First-principles data

Crystal; Space group; System; Functional; Mean distance from Hg to its 4 nearest neighbours [Å]
Zn4HgCdSe2Te4; C222, no. 21; (2+2) SL; r²SCAN; 2.844